Q: What does r²SCAN+rVV10 give for a shorted capacitor of polar (Pca21) ZrO2 (111) between Ru(0001) electrodes (6 cation planes thick, hcp Ru strained to fit the film, abrupt single-domain model, polarization counted from cubic fluorite, polarized from bottom to top, with one O vacancy in the outermost layer at the top interface, one per 46 Å², neutral cell) (remark: not checked against measurements)?
A: The distance between the vacant site and its nearest Zr neighbour in the relaxed structure is 2.00 angstrom, the distance between the vacant site and its nearest Ru neighbour in the relaxed structure is 1.98 angstrom and the distance between the vacant site and its nearest O neighbour in the relaxed structure is 2.18 angstrom.

Q: What does HISS give for O vacancy close to the Si(110)/SiO2 interface (a-SiO2, 2.6 Å from interface 2, 2-Si-bonded site, E_F at Si VBM, chemical potential from the O2 molecule) (remark: one site in one model; probably a metastable form; not checked against measurements)?
A: The formation energy for a defect charge of +2 is 5.96 eV and the formation energy for a defect charge of +1 is 6.85 eV.